Task: estimate the HSE06-D3//r2SCAN+rVV10 result for AlCl3-adsorbed hydroxylated bixbyite In2O3 (111) surface, 3.4 bridging OH groups/nm² (not dissociated, surface concentration 0.56E14 cm-2) (remark: not checked against measurements; counts from the monomer, though the vapour can be largely dimers; at best metastable, as a reacted form is lower in r2SCAN+rVV10).
Answer: adsorption energy E_ads (negative = exothermic) -3.43 eV

Q: What does RPBE-D3//r2SCAN+rVV10 give for Hf(NEtMe)4 adsorbed on bare AlN(10-10) (not dissociated, surface concentration 0.59E14 cm-2) (remark: not checked against measurements; partly dissociated, with a bond stretched by over 18%; at best metastable, as a reacted form is lower in r2SCAN+rVV10)?
A: The adsorption energy E_ads (negative = exothermic) is -4.93 eV.

Q: What does r2SCAN+rVV10 give for CH4 adsorbed on the clean m-HfO2(001) surface (not dissociated, surface concentration 0.95E14 cm-2) (remark: the surface is metastable, as it has a lower form)?
A: The adsorption energy E_ads (negative = exothermic) is -0.29 eV.

Q: What does ωB97M-V//r2SCAN+rVV10 give for tBuCOOH adsorbed on amorphous SiO2 with 4.1 F per nm² (not dissociated, surface concentration 0.69E14 cm-2) (remark: not checked against measurements; one small patch, and a learned potential made the glass; the surface is metastable, as it has a lower form)?
A: The adsorption energy E_ads (negative = exothermic) is -0.72 eV.

Task: estimate the r2SCAN+rVV10 result for NH2 adsorbed on Si(100)-(2×1) with one OH and one H per dimer, all OH on the same side of the row (not dissociated, surface concentration 0.85E14 cm-2) (remark: not checked against measurements; a self-trapped state could be lower; the gap nearly closes, so it's sensitive to the cell and method; at best metastable, as a reacted form is lower in r2SCAN+rVV10; a bond of the surface opens).
Answer: adsorption energy E_ads (negative = exothermic) -2.02 eV

Q: What does rev-vdW-DF2 give for CH3NH2 adsorbed on Al/Co-terminated CoAl(110) (remark: this method missed its lab check)?
A: The E_ads (negative if bound) is -1.11 eV and the formation energy w.r.t. CH4(g) + NH3(g) + H2(g) is -0.07 eV.

Q: What does rev-vdW-DF2//r2SCAN+rVV10 give for N2O adsorbed on bare rutile TiO2(110) (coverage 0.87 per nm², intact) (remark: depends on the slab's thickness)?
A: The adsorption energy E_ads (negative = exothermic) is -0.39 eV.

Q: What does RPBE//rev-vdW-DF2 give for NH3 adsorbed on the Ru(0001) surface with 1.3 preadsorbed Cp ligands per nm² (cell cross-section 1.59 nm^2) (remark: the same calculation in rev-vdW-DF2 missed its lab check on clean surfaces)?
A: The E_ads (negative if bound) is -0.47 eV.

Q: What does ωB97M-V//r2SCAN+rVV10 give for EtOH adsorbed on bare Ge(100), with buckled dimers (p(2×2)) (not dissociated, surface concentration 0.78E14 cm-2) (remark: the same calculation in r2SCAN+rVV10 missed its lab check)?
A: The adsorption energy E_ads (negative = exothermic) is -1.06 eV.

Q: What does RPBE//rev-vdW-DF2 give for atomic F adsorbed on Co(0001) (remark: the same calculation in rev-vdW-DF2 missed its lab check)?
A: The E_ads (negative if bound) is -3.87 eV and the formation energy relative to HF(g) and H2(g) is -0.19 eV.

Task: estimate the rev-vdW-DF2 result for atomic fluorine adsorbed on Si-terminated Mo5Si3(110) (remark: this method missed its lab check).
Answer: E_ads (negative if bound) -5.05 eV and formation energy relative to HF(g) and H2(g) -1.15 eV

Q: What does r2SCAN+rVV10 give for AsCl3 adsorbate on the clean (111) surface of copper (not dissociated, surface concentration 1.14E14 cm-2) (remark: this method missed its lab check; at best metastable, as a reacted form is lower in r2SCAN+rVV10)?
A: The adsorption energy E_ads (negative = exothermic) is -0.96 eV.

Task: estimate the optB88-vdW//rev-vdW-DF2 result for Si3H8/C54-TiSi2(111) (Si termination, Br precoverage 8.8 nm⁻²) (cell cross-section 1.36 nm^2) (remark: the same calculation in rev-vdW-DF2 missed its lab check on clean surfaces; the surface itself rearranges; the layer rearranges into a lower form than its reference; it may split as it lands; the search may have missed a lower arrangement of the layer; may include a further rebuilding of the surface; the layer is metastable).
Answer: E_ads (negative if bound) -0.44 eV

Q: What does optB88-vdW//rev-vdW-DF2 give for the CH3CH2CH3 adsorbate on the Al/Ni-terminated NiAl(110) facet (remark: the same calculation in rev-vdW-DF2 missed its lab check)?
A: The E_ads (negative if bound) is -0.35 eV and the formation energy relative to CH4(g) and H2(g) is 0.99 eV.

Task: estimate the RPBE-D3//r2SCAN+rVV10 result for SiH3Me adsorbed on hydroxylated α-Al2O3(0001), with 15.3 bridging OH per nm² (coverage 0.73 per nm², intact) (remark: not checked against measurements).
Answer: adsorption energy E_ads (negative = exothermic) -0.42 eV

Q: What does optB88-vdW//rev-vdW-DF2 give for cyclo[CH(SiCl3)CHCHCHCH] adsorbed on Ni/Si-terminated NiSi(010) (axes b < a < c) (remark: the same calculation in rev-vdW-DF2 missed its lab check)?
A: The E_ads (negative if bound) is -2.28 eV and the formation energy relative to HCl(g), SiH4(g), CH4(g) and H2(g) is 1.04 eV.